{"compound": "tetragonal GaZnZr4", "space_group": "I422", "method": "r2SCAN meta-GGA", "ρph(300 K) in the ab plane [uOhm cm]": 96.39, "ρph(300 K) along c [uOhm cm]": 29.79, "electron-phonon coupling parameter": 0.401, "average distance an electron travels between collisions at room temperature [nm]": 3.576}
{"compound": "monoclinic Au6As3Te2Se", "space_group": "Cm", "method": "r2SCAN meta-GGA", "density of states within about 0.4 eV of the Fermi energy [states/eV per atom]": 0.354, "shear modulus (VRH average) [GPa]": 16.28, "isotropic Young's modulus in the Voigt–Reuss–Hill (VRH) scheme [GPa]": 40.58, "Poisson's ratio (Hill)": 0.246, "longitudinal acoustic velocity (polycrystalline average) [km s⁻¹]": 2.142, "transverse elastic wave velocity in the polycrystal [km s⁻¹]": 1.243}
{"compound": "cubic MoWV2", "space_group": "Fm-3m", "system": "at 3 GPa", "method": "r2SCAN meta-GGA", "remark": "without LO-TO splitting", "highest Γ-point phonon frequency [cm^-1]": 299}
{"compound": "monoclinic ClF", "space_group": "P21/c", "method": "rVV10", "atomic volume [A^3/atom]": 18}